Calculated properties

Crystal  System  Functional  Remark  Result
clean (0001) surface of α-quartz SiO$_2$, reconstructed into siloxane bridges  surface O atom (bonded to 2 Si, and to Al of the adsorbate; 0.2 Å above the adsorbate-free surface's top heavy atom) beside intact adsorbed AlCl3, coverage 0.70 per nm²  r²SCAN on r²SCAN+rVV10 geometries  -  Bader charge of O (ground state) -1.66 e; Bader charge of O (with the core hole, counting its charge) -0.96 e
baddeleyite (zirconia)  La–Ge complex (LaZr–GeZr), charge -1, atom: O with 1 Ge at 1.83 Å, 1 Zr at 2.14 Å and 1 La at 2.34 Å, 1.8 Å from the defect  r2SCAN  -  Bader charge of O (ground state) -1.32 e; change in the Bader charge of O (from the perfect crystal) -0.02 e
hydroxylated monoclinic HfO2(-111), with 2.3 terminal OH and 2.3 bridging OH per nm²  surface O atom (bonded to Hf, and to Si of the adsorbate; level with the adsorbate-free surface's top heavy atom) beside the adsorbed product of the step O-SiH2(NHtBu)* + H2O → O-SiH2(OH)* + tBuNH2 (earlier: SiH2(NHtBu)2 binds at O-H and loses NHtBu as tBuNH2), coverage 0.76 per nm²  r²SCAN on r²SCAN+rVV10 geometries  the product may have lower forms  Bader charge of O (ground state) -1.47 e; Bader charge of O (with the core hole, counting its charge) -0.84 e
pristine (010) facet of β-phase Ga$_2$O$_3$  surface O atom (bonded to Ga, and to Mo of the adsorbate; 1.0 Å above the adsorbate-free surface's top heavy atom) beside reacted MoF6 (split into F4Mo (on Ga and O) and 2 × F (on Ga)), coverage 0.73 per nm²  r²SCAN on r²SCAN+rVV10 geometries  the surface is metastable, as it has a lower form; other products may be lower  Bader charge of O (ground state) -0.93 e